Calculated properties

Crystal & Symmetry & System & Method & Mean atomic volume [Å³ per atom] \\
\hline
CdPdAu6 & #139 & under 2 GPa & DFT-PBEsol & 16.7 \\
Al5PSb4 & I-4 & - & vdW-DF-cx & 27.7 \\